First-principles data

According to r²SCAN, C solute at the Σ9(114)[1-10] STGB in fcc Rh (1 solute atom per 1.23 nm²) (remark: this method missed its lab check) has an E_seg at the most stable segregation site, relative to an interstitial site in bulk Rh (negative if bound) of -0.56 eV.